Simulation summary

## Hf5Zn (P4/mmm)
GGA-PBEsol results
density of states within about 0.2 eV of the Fermi level: 1.182 states/eV per atom
shear modulus (Hill average): 50.42 GPa
Young's modulus (Hill average): 131.3 GPa
elastic constant C11: 180.2 GPa
elastic constant C12: 60.64 GPa
elastic constant C13: 94.27 GPa

## PdPt₂Sr₆ (P3̄1m, no. 162), (101̄1)-oriented surface, d_slab = 14.1 Å
LDA results
density of states within about 0.2 eV of the Fermi level: 0.539 states/eV per atom

## CrHf₂N₄Ti (I4̄m2, no. 119), (100)-oriented surface, d_slab = 6.6 Å
r²SCAN results
density of states within about 0.2 eV of the Fermi level: 0.225 states/eV per atom
largest spin moment on one atom: 3.142 μB

## AlOTi₃ (Cmcm, no. 63), (110)-oriented surface, d_slab = 8.7 Å
MS-B86bl results
density of states within about 0.2 eV of the Fermi level: 0.896 states/eV per atom

## Ni5Al, (010) film, about 11 Å thick ({110} on the underlying cubic axes)
HSE results
density of states within about 0.2 eV of the Fermi level: 0.265 states/eV per atom
spin polarisation near the Fermi level: -31.64 %
largest spin moment on one atom: 0.832 μB

## Ir₅Sc₄Ti (P4/mmm, no. 123), (110)-oriented surface, d_slab = 4.4 Å
HSEsol results
remark: doubtful
density of states within about 0.2 eV of the Fermi level: 0.382 states/eV per atom

## CCr₃Ga (Cmcm, no. 63), (110)-oriented surface, d_slab = 5.4 Å
GGA-PBEsol results
remark: doubtful
density of states within about 0.2 eV of the Fermi level: 0.790 states/eV per atom
spin polarisation near the Fermi level: 13.67 %

## AlCoIrTi (P4mm, no. 99), (110)-oriented surface, d_slab = 6.4 Å
r²SCAN results
density of states within about 0.2 eV of the Fermi level: 0.612 states/eV per atom

## Ga₂PdSc₃, (101) surface slab, thickness ≈ 9 Å, indexed as {310} in the underlying cubic cell, Pb substituted for the outermost Ga
r²SCAN results
density of states within about 0.2 eV of the Fermi level: 0.669 states/eV per atom

## Al₃AuPt₂Zr₃ (P6̄2m, no. 189), (101̄0)-oriented surface, d_slab = 17.7 Å
GGA-PBEsol results
density of states within about 0.2 eV of the Fermi level: 0.590 states/eV per atom

## Hf₄Rh₃Zn (I4/mmm, no. 139), (100)-oriented surface, d_slab = 4.6 Å
HSE results
density of states within about 0.2 eV of the Fermi level: 0.722 states/eV per atom

## Cu₂In₅Sr (C2/m, no. 12)
LDA results
density of states within about 0.2 eV of the Fermi level: 0.317 states/eV per atom

## InGa3N2As2 (Cm)
HSE03 results
density of states within about 0.2 eV of the Fermi level: 0.142 states/eV per atom

## As₃BiPd₄ (Imm2, no. 44), (010)-oriented surface, d_slab = 12.0 Å
HSE results
density of states within about 0.2 eV of the Fermi level: 0.414 states/eV per atom

## ordered PdIn₀.₅Al₀.₅, (110) surface slab, about 9 Å thick, with hafnium in place of the outermost aluminum
rMS-RPBEl results
density of states within about 0.2 eV of the Fermi level: 0.563 states/eV per atom

## Hf₂SiZn (P2₁/m, no. 11), (110)-oriented surface, d_slab = 8.9 Å
GGA-PBEsol results
density of states within about 0.2 eV of the Fermi level: 0.757 states/eV per atom

## AgPdZr (I4mm, no. 107)
r²SCAN+SOC results
density of states within about 0.2 eV of the Fermi level: 0.425 states/eV per atom
mean Fermi velocity: 4.891 10⁵ m/s

## LaPdRhSi₂ (I4̄m2, no. 119)
r²SCAN-L results
density of states within about 0.2 eV of the Fermi level: 0.807 states/eV per atom

## ReS₄Zr (C2/m, no. 12), isolated sheet, 3L
rVV10 results
density of states within about 0.2 eV of the Fermi level: 0.417 states/eV per atom

## Ti3MoRh2 (P-3m1), (10-10) surface, 7.5 Å film
GAM results
density of states within about 0.2 eV of the Fermi level: 0.794 states/eV per atom

## Y5Bi4S (I4/m)
HSE03 results
density of states within about 0.2 eV of the Fermi level: 0.218 states/eV per atom

## CrRh₈, (100) surface slab, thickness ≈ 8 Å, indexed as {110} in the underlying cubic cell
GGA-PBEsol results
density of states within about 0.2 eV of the Fermi level: 1.217 states/eV per atom

## V₄W₃ (I4/mmm, no. 139)
v2-sregTM results
density of states within about 0.2 eV of the Fermi level: 1.020 states/eV per atom

## Ag₈Au (I4/mmm, no. 139), (110)-oriented surface, d_slab = 18.2 Å
LDA results
density of states within about 0.2 eV of the Fermi level: 0.264 states/eV per atom

## C₂CrTaV (R3m, no. 160)
WC results
density of states within about 0.2 eV of the Fermi level: 0.694 states/eV per atom

## CeTiGe (I4/mmm)
GGA-PBEsol results
density of states within about 0.2 eV of the Fermi level: 2.811 states/eV per atom
spin polarisation near the Fermi level: 40.98 %
largest spin moment on one atom: 0.572 μB

## AlCuPdZn (F4̄3m, no. 216)
rev-vdW-DF2 results
density of states within about 0.2 eV of the Fermi level: 0.276 states/eV per atom
mean Fermi velocity: 11.63 10⁵ m/s

## Ir₅Ru₄ (I4/mmm, no. 139)
HSE results
density of states within about 0.2 eV of the Fermi level: 0.712 states/eV per atom

## Zr2PtSi2 (Immm)
r²SCAN-L results
density of states within about 0.2 eV of the Fermi level: 0.560 states/eV per atom

## La₃Y₂ (R3̄m, no. 166), (101̄1)-oriented surface, d_slab = 9.3 Å
HSEsol results
density of states within about 0.2 eV of the Fermi level: 1.297 states/eV per atom

## MgRu₂Sn₂ (P4/mbm, no. 127), (100)-oriented surface, d_slab = 11.2 Å
TM results
density of states within about 0.2 eV of the Fermi level: 0.683 states/eV per atom

## Pd4Si, (101) film, about 9 Å thick, with Ag for the outermost Pd
HSE results
density of states within about 0.2 eV of the Fermi level: 0.262 states/eV per atom